DFT results

With SevenNet-l3i5 (machine-learned potential), we obtain for the neutral tungsten vacancy in Ti2W2N3 (No. 139) (35-atom supercell, referenced to the pure elements) an E_form of -0.2 eV.

With DFT-PBEsol, we obtain for a bismuth atom occupying a calcium lattice site in CsCaHF2 (No. 123) (1 out of 6) a computed largest eigenvalue gap in the neighborhood of the Fermi level of 1.555 eV and a computed ε(lowest unoccupied) − ε(highest occupied) of 0.357 eV.

With PET-OMat-S+D3(BJ) (machine-learned potential), we obtain for LiMgH3 (No. 148) a lowest optical phonon frequency at Γ (imaginary shown as negative) of 216.6 cm^-1.

Calculations on Hf substituting for W in ZrNbW4 (F-43m) (1 in 16) with OFR2 (remark: doubtful: it includes the strain energy of another functional's geometry) yield a substitution energy of 0.3 eV.

With r2SCAN+rVV10, we obtain for NiCu5 (11-20) (No. 164) (5.0 Å thick film) an electronic DOS in a window of about ±0.2 eV centered on the Fermi energy of 0.457 states/eV per atom, an electron spin polarization in an energy window around E_F of -21.91 % and a max. atomic spin moment m_s of 0.734 μ_B.

Calculations on Ag3Sn4 (001) (No. 12) (16.6 Å thick film) with HSE12s yield an E_vac − E_F of 4.2 eV.

With HSE06+D3(BJ), we obtain for a 2D sheet of GeSeTe (No. 156) (3-layer-thick film) an electronic DOS in a window of about ±0.2 eV centered on the Fermi energy of 0.413 states/eV per atom.

Calculations on Ba4Bi2S (No. 139) with DD-r2SCANH yield a computed bandgap energy of 1.3 eV.

With DFT-HSE06, we obtain for neutral antisite phosphorus on the magnesium sublattice in MgAgP (No. 216) (24-atom supercell) a computed largest eigenvalue gap in the neighborhood of the Fermi level of 0.345 eV and a computed ε(lowest unoccupied) − ε(highest occupied) of 0.000 eV.

Calculations on a (100) film of HfTi2Al2 (about 7 Å thick (on the ordered crystal's own axes), with Mg for the outermost Al) with DFT-PBEsol yield a mean NN distance of 2.754 angstrom, a thickness t measured between outermost atomic centres of 6.383 angstrom and a separation between a replacement atom and the closest atom in the rest of the thin film of 2.798 angstrom.

Calculations on a neutral C-on-Si antisite in Sc2Mn2CSi2 (I4/mmm) (35-atom cell) with DFT-PBEsol yield an electronic DOS in a window of about ±0.4 eV centered on the Fermi energy of 0.785 states/eV per atom, an electron spin polarization in an energy window around E_F of -2.52 %, a M_tot per cell of 4.196 μ_B and a max. atomic spin moment m_s of 0.526 μ_B.

With HSE06+D3(BJ), we obtain for ZrSnTe4 (No. 10) (remark: doubtful) an electronic DOS in a window of about ±0.2 eV centered on the Fermi energy of 0.258 states/eV per atom.

Calculations on the neutral fluorine vacancy (site 1 of 2) in Ba2AuTe2F2 (No. 115) (28-atom supercell, referenced to the pure elements) with DFT-r2SCAN yield an E_form of 4.7 eV.

Calculations on MoCS (010) (No. 36) (5.0 Å thick film) with DFT (LDA) yield an E_vac − E_F of 4.9 eV.

With r2SCAN+rVV10, we obtain for Cr substituting for Ti (7-fold site) in Ti5Se4 (I4/m) (1 in 15) (remark: doubtful: it includes the strain energy of another functional's geometry) a substitution energy of 1.9 eV.

Calculations on Ti5Ge (No. 65) with LDA+SOC yield an atomic volume of 15 Å³/atom.